Computed values

| Formula | System | Theory | Remark | Result |
|---|---|---|---|---|
| amorphous indium gallium zinc oxide with an atomic ratio of In:Ga:Zn = 2:3:1 | O atom (bonded to 3 In; 2.85 Å from the defect) at an O vacancy with one H 2.5 Å away (charge -1; as H on metal; the missing O was bonded to 2 In, 1 Ga and 1 Zn; the metals nearest to the vacant site are In at 1.6 Å, Ga at 1.7 Å, Zn at 2.3 Å, In at 2.6 Å and In at 3.5 Å) | DFT-r2SCAN | not checked against measurements; a learned potential made the glass; metals trap two of the electrons, and in HSE06 such forms are almost never as stable as charge +1; without the cell's charged background, about 0.2 eV higher per unit of positive charge; with the core hole its sign may differ | initial-state oxygen 1s core-electron binding energy minus its mean value in the film without defects -0.76 eV; initial-state chemical shift of the O 1s XPS binding energy from the same atom's defect-free value -0.02 eV |
| amorphous indium gallium zinc oxide with an atomic ratio of In:Ga:Zn = 1:4:1 | O atom (bonded to 3 Ga; 3.53 Å from the defect) at an O vacancy (charge 0; the missing O was bonded to 2 Ga and 1 Zn; nearest metals Ga at 1.5 Å, Ga at 1.6 Å, Zn at 2.7 Å, Ga at 3.0 Å and Ga at 3.5 Å) | DFT-r2SCAN | not checked against measurements; a learned potential made the glass; with the core hole its sign may differ | initial-state oxygen 1s core-electron binding energy minus its mean value in the film without defects 0.60 eV; initial-state chemical shift of the O 1s XPS binding energy from the same atom's defect-free value 0.14 eV |
| amorphous In-Ga oxide (In:Ga = 1:2) | O atom (neighbours Ga at 1.84 Å (which has 4 O), Ga at 1.84 Å (4 O), Ga at 1.89 Å (5 O)), defect-free, quenched sample 3 | DFT-r2SCAN | not checked against measurements; a learned potential made the glass | initial-state oxygen 1s core-electron binding energy minus its mean value in the film without defects 0.76 eV |
| amorphous gallium zinc oxide with an atomic Ga:Zn ratio of 5:1 | O atom (bonded to 2 Ga and 1 Zn; 2.74 Å from the defect) at an O vacancy (charge +2; the missing O was bonded to 2 Ga and 1 Zn; nearest metals Ga at 1.6 Å, Ga at 2.4 Å, Zn at 2.8 Å, Ga at 3.4 Å and Ga at 3.6 Å) | DFT-r2SCAN | not checked against measurements; a learned potential made the glass; without the cell's charged background, about 0.2 eV higher per unit of positive charge; with the core hole its sign may differ | initial-state oxygen 1s core-electron binding energy minus its mean value in the film without defects -0.16 eV; initial-state chemical shift of the O 1s XPS binding energy from the same atom's defect-free value 0.24 eV |